At the r²SCAN+rVV10 level, Cr2RuS5 [No. 8] shows a D_calc of 4.67 g/cm^3, a formation energy with respect to competing phases of 91 meV per atom and an atomisation energy per atom of 4.54 eV atom⁻¹.
According to DFT (r2SCAN), Pd6Sn2Ge [No. 189] has a D_calc of 10.66 g/cm^3, a formation energy with respect to competing phases of -18 meV per atom, an atomisation energy per atom of 4.44 eV atom⁻¹ and a total DOS at the Fermi energy of 0.20 per eV per atom.
According to DFT (r2SCAN), Ga2Ge7 [No. 187] has a D_calc of 5.31 g/cm^3, a formation energy with respect to competing phases of 36 meV per atom, an atomisation energy per atom of 3.61 eV atom⁻¹ and a total DOS at the Fermi energy of 0.12 per eV per atom.
According to DFT (r2SCAN), SrAgAl [No. 58] has a D_calc of 4.88 g/cm^3, a formation energy with respect to competing phases of 2 meV per atom, an atomisation energy per atom of 3.05 eV atom⁻¹ and a total DOS at the Fermi energy of 0.47 per eV per atom.